DFT results

CuTi(PO4)2 (P2_1/m), (010) surface plane, top layer O, then O and CuTiP2O4, from the bulk band edges; DFT-HSE06; electron affinity 5.20 eV
titanium indium nitride Ti6In2N (P-3m1), (10-11) surface plane, top layer 2 Ti, then In; DFT-r2SCAN; work function 3.49 eV
type-I clathrate silicon, (211) surface plane, top layer half a plane of Si, then Si, Si, 3 Si and 2 Si, from the bulk band edges; DFT-r2SCAN; electron affinity 4.12 eV [measured: Si (Fd-3m): electron affinity = 4.05 eV (bulk)]
La2TiO5 (Pnma), Cl on O's site, site 4c at 0.26 0.25 0.38; r²SCAN with HSE06 band edges; transition level above valence band (+1/0) 4.09 eV; transition level below conduction band (+1/0) 1.04 eV; transition level above valence band (0/-1) 4.26 eV; transition level below conduction band (0/-1) 0.86 eV
gallium aluminum nitride Ga2AlN3 (Imm2), O substitutional on N, Wyckoff position 4d (0, 0.16, 0.76); r²SCAN with HSE06 band edges; transition level above valence band (+1/0) 3.73 eV; transition level below conduction band (+1/0) 0.04 eV
NbVF6 (P-1), (110) surface, ending in F over F and F; r²SCAN+U; moment within spheres of topmost atoms (V) 2.22 μB; moment within spheres of topmost atoms (Nb) 0.46 μB
diindium pentatelluride (In2Te5) (C2/m), (10-1) surface plane, top layer half a plane of Te, then Te and Te; r²SCAN+rVV10; surface energy 0.22 J/m²
Ba2Sb2O2Se3 (C2/m), (20-1) surface, ending in Se over Sb; r²SCAN+rVV10; outer atoms move out from slab middle (Se) -0.07 Å
calcium zirconium oxide Ca3Zr2O7 (Cmcm), (511) surface plane, top layer 5 O, then 2 O, from the bulk band edges; DFT-HSE06; electron affinity 1.70 eV
manganese aluminate spinel, (110) surface plane, top layer half a plane of Al, then O, from the bulk band edges; DFT-HSE06; ionization potential 6.35 eV
barium magnesium telluride BaMgTe2 (Pnma), Te interstitial; r²SCAN+rVV10 with HSE06 band edges (remark: further charges may be stable); unpaired electrons (charge 0) 0.00; unpaired electrons (charge -1) 1; unpaired electrons (charge -2) 0.00
Sr2MgH6 (P-3m1), Mg vacancy, in equilibrium with the phases into which the crystal would decompose; r²SCAN with HSE06 band edges (remark: further charges may be stable); formation energy with Fermi level in mid gap 2.46 eV
C16H17ClO2Sn (Cc), (010) surface, ending in H over H (out of HC), C2Cl (out of HC4Cl), H (out of H2C), C (out of HC2), HC, HC, HC (out of HC2), HC (out of H2C), O, H, HC2 (out of HC4Cl), H3C, C (out of HC), H and Sn; r²SCAN+rVV10; outer atoms move out from slab middle (H) -0.05 Å
cubic lanthanum chromite, (210) surface plane, top layer half a plane of LaO, then CrO2; r²SCAN+U; moment within spheres of topmost atoms (Cr) 2.23 μB
barium hexaboride (BaB6) (Pm-3m), (110) surface plane, top layer half a plane of BaB2, then 2 B; DFT-r2SCAN; surface energy 2.27 J/m²
zinc rhodium oxide (ZnRh2O4) (Fd-3m), Al substitutional on Zn; r²SCAN with HSE06 band edges (remark: further charges may be stable); emission width at 300 K (hole capture at charge 0) 0.50 eV
TaxW1−xSe2 (x = 0.25) (P6_3/mmc), random alloy; r²SCAN+rVV10; mixing energy 7.0 meV/atom; interaction parameter 0.112 eV per shared site; net spin moment 0.00 μB/atom; density 9.00 g/cm³; volume above Vegard's law -0.7 %
NbSiP (P4/nmm), (100) surface, ending in half a plane of NbSiP over NbSiP; DFT-r2SCAN; tensile surface stress averaged over directions 1.2 N/m
YAG (Y3Al5O12) (Ia-3d), O vacancy; DD-RSH-CAM (remark: further charges may be stable); transition level above valence band (+2/+1) 4.90 eV; transition level below conduction band (+2/+1) 3.25 eV; transition level above valence band (+1/0) 5.20 eV; transition level below conduction band (+1/0) 2.94 eV
4H-silicon carbide, O–Ge defect pair (O_i–Ge_Si); DFT-HSE06; binding energy (positive if they attract) (Fermi level at the valence band's top) -0.22 eV; binding energy (positive if they attract) (Fermi level at mid-gap) -0.11 eV; binding energy (positive if they attract) (Fermi level at the conduction band's bottom) -0.12 eV; binding energy (positive if they attract) (between neutral defects) -0.11 eV
rutile GeO2 (P42/mnm), As on Ge's site next to Ga on Ge's site; DFT-HSE06 (remark: at or just beyond a band edge in HSE06); transition level above valence band (0/-2) 4.00 eV; transition level below conduction band (0/-2) -0.27 eV
yttrium chromium carbide Y2Cr2C3 (C2/m), (001) surface plane, top layer Y, then C; DFT-r2SCAN; outer atoms move out from slab middle (Y) -0.06 Å
TeSe5 (C2), O on Se's site, site 4c at 0.11 0.62 0.82; r²SCAN+rVV10 with HSE06 band edges; zero phonon line (electron capture at charge -1) 0.74 eV; relaxation energy (electron capture at charge -1) 0.22 eV; mean phonon energy (electron capture at charge -1) 14 meV; lower bound on the Huang Rhys factor (electron capture at charge -1) 15.9; classical barrier to nonradiative capture (electron capture at charge -1) 0.30 eV; emission peak if radiative (electron capture at charge -1) 0.52 eV
barium fluoride BaF3 (Pmmn), (001) surface plane, top layer 2 F, then Ba, from the bulk band edges; DFT-r2SCAN; electron affinity 6.83 eV
Ag2BeSnTe4 (I-42m); r²SCAN+rVV10; nearest neighbours (Be–Te) 2.47 Å; nearest neighbours (Ag–Te) 2.75 Å; nearest neighbours (Sn–Te) 2.81 Å
Au2(SeO3)2(SeO4) (Cmc21), interstitial Li, in equilibrium with the phases into which the crystal would decompose; r²SCAN+rVV10 with HSE06 band edges (remark: further charges may be stable); formation energy with Fermi level in mid gap 0.09 eV
HZO (HfZrO4) (Pc), Sr–Sc defect pair (Sr_Hf–Sc_Hf), ordered arrangement of the alloy atoms; DFT-HSE06 (remark: the host may rearrange around Sc_Hf–Sr_Hf(+2); another spin is within 0.1 eV); net spin moment (charge +2) 1 μB
MnAlSi (I4mm), (110) surface, ending in MnAlSi over MnAlSi, from the bulk band edges; DFT-r2SCAN; ionization potential 4.37 eV
Cu2CdSiSe3S (Cm), (001) surface plane, top layer half a plane of Cu, then Se, from the bulk band edges; DFT-HSE06; ionization potential 5.50 eV
half-Heusler ScNiBi (F-43m), (100) surface plane, top layer Ni, then ScBi, from the bulk band edges; DFT-HSE06; ionization potential 3.56 eV
half-Heusler YPdSb (F-43m), (110) surface, ending in YPdSb over YPdSb, from the bulk band edges; DFT-HSE06; ionization potential 3.64 eV
weberite-type La3TaO7 (Cmcm), (001) surface, ending in La2O3 over 2 O, from the bulk band edges; DFT-r2SCAN; electron affinity 0.06 eV